[r²SCAN+U] ZnMnSi2O6 (C2/c), (110) surface, ending in O over Mn: theoretical Eg(surface) = 2.80 eV